[HSEsol] Mo2WS3Se3, atomically thin sheet (remark: doubtful): ionization energy = 6.38 eV